Simulation summary

We ran LAK on r2SCAN geometries on an O atom (bonded to 1 Ga and 2 Zn at 1.84 to 1.91 Å) in a-InGaZnO$_{4}$ cooled at a rate of 3 × 10¹² K/s (pristine, quenched model 4) (remark: such values missed their lab check; a learned potential made the glass) and found that its quadrupole coupling C_Q of ¹⁷O is 5.39 MHz.